First-principles data

Crystal, Symmetry, Case, Method, Remark, Result
GdAlO3 perovskite, Pnma, "Cd_Al center, 25% Cd substitution", r2SCAN, -, net spin moment of the cell 27 μB; largest spin moment on one atom 6.755 μB
Sc3In2Al2N7, R-3m, "Zn substituting for In, 25% Zn", r2SCAN, -, net spin moment of the cell 0.992 μB; largest spin moment on one atom 0.350 μB
Pb2ZrTiO6, Cm, "H_O center (next to 2 Zr), 1 out of 18", r2SCAN, doubtful: two programs disagree under PBEsol, net spin moment of the cell 1 μB
Ba2VO4, P2_1/c, "As_O center (site 4 of 4), 1 out of 16", r2SCAN+D3(BJ)-ATM, -, net spin moment of the cell 3 μB; largest spin moment on one atom 0.738 μB